Simulation summary

1. reaction Mo(CH2CHCH2)Cp(CO)2* → Mo(CH2CHCH2)Cp(CO)* + CO* on Mo(110) precovered with 11.4 H per nm², 1.75 nm² cell: optB88-vdW//rev-vdW-DF2 (remark: the same calculation in rev-vdW-DF2 missed its lab check on clean surfaces' barriers; the barrier may be far too high, as the top wasn't joined to the reactant; no saddle, as the path falls straight to the products) E$_{a}$,app along the proposed path (gas-phase reactant as reference) -2.44 eV
2. reaction Ru(PhEt)(chd)* → Ru(PhEt)* + chd* on Ru(10-15) precovered with 5.9 CO per nm², 1.69 nm² cell, PhEt: ethylbenzene, chd: 1,3-cyclohexadiene: RPBE//rev-vdW-DF2 (remark: the barrier may be far too high, as the path may not begin at the reactant's lowest pose; the barrier may be far too high, as the top wasn't joined to the reactant; no saddle, as the path falls straight to the products) E$_{a}$,app along the proposed path (gas-phase reactant as reference) 0.96 eV
3. reaction Si$_{2}$Cl$_{6}$* → 2 SiCl$_{3}$* on Si-terminated NbSi$_{2}$(10$\bar{1}$2) precovered with 13.7 F per nm², 1.53 nm² cell: r2SCAN+rVV10//rev-vdW-DF2 (remark: the same calculation in rev-vdW-DF2 missed its lab check on clean surfaces' barriers; the barrier may be too high, as the path starts above the reactants' lowest state; the surface itself rearranges; the layer rearranges into a higher form than its reference, and a lower one may exist; may include a further rebuilding of the surface; no saddle, and the path may rise further) E$_{a}$,app along the proposed path (gas-phase reactant as reference) 2.93 eV
4. reaction NiCp(NO)* → Ni(Cp)* + NO* on Al-terminated NiAl(100): optB88-vdW//rev-vdW-DF2 (remark: the same calculation in rev-vdW-DF2 missed its lab check; it probably has a faster way to split; no saddle, as the path falls straight to the products; the top lies below the separated reactants or products) E$_{a}$,app along the proposed path (gas-phase reactant as reference) -4.06 eV